{"compound": "La:Hf0.5Zr0.5O2 in the antipolar Pbca phase, 6.25 cation% La, with compensating V_O on 1.56% of O sites", "system": "epitaxially strained to the (001) plane of the polar phase at -3% biaxial strain, in its own lowest-energy orientation, single Hf15Zr15La2O63 SQS", "method": "GGA-PBEsol", "remark": "not checked against measurements", "energy relative to the polar Pca21 film [meV per formula unit]": -71.0}
{"compound": "gas-phase reaction Ge(nacnac)2 → Ge(nacnac) + nacnac", "system": "nacnac: N,N'-dimethyl-2,4-pentanediiminato", "method": "ωB97M-V//PBE0-D3(BJ)", "remark": "not checked against measurements; spin-contaminated; a ground state's spin is unsure", "bond dissociation enthalpy at 298 K [kJ/mol]": 125.3, "Gibbs energy of reaction at 298 K and 1 bar [kJ/mol]": 58, "Gibbs energy of reaction at 500 K and 1 bar [kJ/mol]": 11, "Gibbs energy of reaction at 700 K and 1 bar [kJ/mol]": -36}
{"compound": "β-ZrF4 (100) facet", "system": "reaction Zr* + 4 F* + 2 Hhfac(g) → Zr vacancy + ZrF2(hfac)2(g) + 2 HF(g) at a top Zr atom (originally bonded to 6 F), 1.54 nm^2 surface supercell", "method": "HSE06-D3(BJ)//r²SCAN+rVV10", "remark": "r2SCAN+rVV10 missed its lab check on which materials etch", "overall reaction energy per atom removed [eV]": 2.75}
{"compound": "zircon-type HfSiO4", "system": "Hf vacancy (V_Hf), total spin moment of 1 μB in the -3 charge state and 0 μB in the -4 charge state", "method": "r²SCAN", "remark": "one charge is never the lowest (negative U); less sure for a partly filled level; such values missed their lab check", "emission width at 0 K (electron capture at charge -3) [eV]": 0.46, "emission width at 0 K (hole capture at charge -4) [eV]": 0.43}